Computed values

| formula | symmetry | system | functional | average volume per atom [Å³/atom] |
|---|---|---|---|---|
| Si3Ge2Sn | I-4m2, No. 119 | - | DFT (PBEsol) | 23 |
| ordered HgAs0.75P1.25 | P1, No. 1 | - | PET-OMat-S+D3(BJ) (machine-learned potential) | 25 |
| Y2CoCrO6 | R-3 | - | PET-OMat-S (machine-learned potential) | 11 |
| chromium tin phosphide Cr6SnP | Pm-3, No. 200 | - | DFT (PBEsol) | 12 |
| Y3PSb2 | P-3m1, No. 164 | - | AM05 | 26 |
| Zr4Co3NiSi4 | I-42m | +0.5% biaxial strain in the (001) plane | DFT (PBEsol) | 16 |
| HfTiZr4Si4 | P4/m | -2% biaxial strain in the (001) plane | DFT (r2SCAN) | 18 |
| NaAg2AlCl6 | Fm-3m | - | PET-MAD-S 1.6 (machine-learned potential) | 23 |
| K2NaSnOF5 | I4mm, No. 107 | - | DFT (r2SCAN) | 15 |
| Hf3TiP4 | P-3m1 | - | DFT (r2SCAN) | 17 |
| Sr2AlNbO6 | Fm-3m | -3% biaxial strain in the (001) plane | DFT (PBEsol) | 11 |
| Mg4IrAuIn2 intermetallic | P-6m2, No. 187 | - | hybrid DFT (HSE06) | 20 |